First-principles data

[r2SCAN meta-GGA] orthorhombic CuLuS2 (Pnma, no. 62), V(Cu)⁰: change of the net moment by a vacancy = 0.00 μB
[HSE06 hybrid DFT] Lu6WO12 (R-3): computed band gap = 4.32 eV
[r2SCAN meta-GGA] cubic Ir3Ge7 (211) (Im-3m, no. 229): adsorption energy of whole H2O in r2SCAN = -0.44 eV
[r2SCAN+rVV10] monoclinic N2SeS2O2 (310) (C2/c, no. 15): surface energy = 0.19 J/m²
[r2SCAN meta-GGA] rhombohedral Al2Zn2Ag (R-3m, no. 166): volume = 15.6 Å³ per atom
[r2SCAN meta-GGA] hexagonal SnInBa (10-14) (P6_3/mmc, no. 194): adsorption energy of whole CO2 in r2SCAN = -1.09 eV
[r2SCAN, against HSE06's band edges] monoclinic Nb8Cu2O21 (C2/m, no. 12), Cu(i): defect's donor level, below the conduction-band bottom = 0.19 eV, defect's deepest level, from the nearer band edge = 0.22 eV
[r2SCAN+rVV10] In3GaBi4 (P-43m): energy of formation = 0.06 eV per atom
[r2SCAN meta-GGA] tetragonal Al4Fe3Mn (110) (I4/mmm, no. 139) (remark: on the MnFeAl2 side of (110), next to Fe): barrier to splitting gaseous CH4 in r2SCAN = 1.115 eV, transition-state energy for splitting CH4 in r2SCAN = 1.12 eV
[r2SCAN meta-GGA] orthorhombic ReWHf (Imma, no. 74): volume = 17.6 Å³ per atom
[r2SCAN meta-GGA] tetragonal Pd2LaB2C (I4/mmm, no. 139): net moment = 0.00 μB per atom
[r2SCAN meta-GGA] tetragonal Ga8Co2Mn (I4/mmm, no. 139): shear modulus = 58 GPa, Young's modulus = 147 GPa
[the study of a defect in HSE06 (with r2SCAN's lattice and size correction)] orthorhombic MgBi2O5 (Pbca, no. 61), Cu(Mg): defect's donor level by HSE06, below the conduction-band bottom = 1.58 eV, defect's deepest level by HSE06, from the nearer band edge = 0.21 eV
[r2SCAN meta-GGA] tetragonal MoZrO4 (I4_1/amd, no. 141): net moment = 0.00 μB per atom
[r2SCAN meta-GGA] tetragonal NbO5As (P4/nmm, no. 129): energy of formation = -2.11 eV per atom
[r2SCAN meta-GGA] Pb3ZrTi2O9 (Pmm2), neutral O vacancy: change of the net moment by a vacancy = 0.00 μB
[HSE06 hybrid DFT] orthorhombic NbSb3O7 (C222_1, no. 20): computed band gap = 2.08 eV
[r2SCAN meta-GGA] trigonal Bi4Sb3Te (0001) (P-3m1, no. 164) (remark: on the Bi side of (0001), C nearest to Bi, O to Bi and Sb): barrier to splitting gaseous CO2 in r2SCAN = 2.574 eV, barrier to splitting adsorbed CO2 in r2SCAN = 2.65 eV, transition-state energy for splitting CO2 in r2SCAN = 2.57 eV, energy of CO2's fragments side by side in r2SCAN = 1.95 eV
[r2SCAN meta-GGA] orthorhombic MgLuCsTe3 (Cmcm, no. 63): volume = 37.5 Å³ per atom
[r2SCAN meta-GGA] hexagonal Al2Pt3La (P6/mmm, no. 191), V(Al)⁰, Al-rich limit: defect formation energy = 1.88 eV
[r2SCAN meta-GGA] MgZn2-type Re2Dy: volume = 18.5 Å³ per atom
[HSE06 hybrid DFT] Ba2MoO4 (I4/mmm): energy of formation = -2.49 eV per atom
[r2SCAN meta-GGA] YCr(BO3)2 (R-3), neutral Cr vacancy: change of the net moment by a vacancy = 3.07 μB
[r2SCAN+rVV10] orthorhombic NbSe5 (Cmcm, no. 63): density = 5.42 g/cm³, energy above competing phases = 61 meV/atom, cohesive energy = 3.86 eV/atom, states at Fermi level = 0.24 per eV per atom